When a neutral vacancy on the O sublattice (VO) in B1 ZnO (32-atom simulation cell, Zn-rich chemical potentials) is calculated with PET-OMat-S (machine-learned potential), the E_f is 1.45 eV.
When a neutral H interstitial in CdHgTe2 (P3m1) (36-atom cell, from the pure elements) is calculated with LDA (remark: doubtful: it includes the strain energy of another functional's geometry), the E_f is 0.99 eV.
We ran rev-vdW-DF2 on neutral antisite Sn on the Ge sublattice (SnGe) in tetragonal SnGeO2 (P4/nmm) (32-atom supercell, referenced to the pure elements) and found that its E_f is -0.44 eV.
We ran PET-OMat-S (machine-learned potential) on a neutral vacancy on the Ge sublattice (VGe) (site 5 of 11) in trigonal PbGe11 (P3m1) (48-atom simulation cell, Ge-rich chemical potentials) and found that its E_f is 2.41 eV.
When neutral antisite In on the Ga sublattice (InGa) in orthorhombic In3GaPAs3 (Pmm2) (32-atom supercell, referenced to the pure elements) is calculated with r²SCAN (remark: doubtful: it includes the strain energy of another functional's geometry), the E_f is 0.15 eV.
We ran AM05 on neutral antisite In on the Ca sublattice (InCa) in hexagonal CaIn2As2 (P6_3/mmc) (30-atom supercell, referenced to the pure elements) (remark: doubtful: it includes the strain energy of another functional's geometry) and found that its E_f is 2.76 eV.
We ran WC on a neutral vacancy on the O sublattice (VO) (site 3 of 5) in orthorhombic K2TaNbO6 (Amm2) (30-atom supercell, referenced to the pure elements) (remark: doubtful: it includes the strain energy of another functional's geometry) and found that its E_f is 5.97 eV.
We ran AM05 on a neutral vacancy on the N sublattice (VN) (site 2 of 4) in α-Ge3N4 (28-atom simulation cell, Ge-rich chemical potentials) and found that its E_f is 2.42 eV.